Within HSE06@PBE, a free-standing 2D crystal of 3R-MoS₂ (3-layer) (remark: doubtful: the step to a band edge, which was taken from another method's bands, may not hold here) is found to have an electron affinity of 3.83 eV. In experiments on MoS2 (P63/mmc), the electron affinity is 4 eV. a t-HfO₂(101) slab (slab thickness = 8.8 Å) was studied in r²SCAN, where its electron affinity equals 2.33 eV. In the lab, HfO2 (phase not stated) shows an electron affinity of 2.7 eV. Within HSE06, a sheet of HfSSe [P3m1] (2 layers) (remark: doubtful) is found to have an electron affinity of 4.88 eV. The (010) surface of InAlP2 [Cm] (4.0 Å film) was studied in HSE06@PBE, where its electron affinity equals 3.40 eV.